First-principles data

Compound, Symmetry, Theory, Computed bandgap [eV]
tetragonal iron(III) phosphide, No. 109, LDA (VWN), 0.00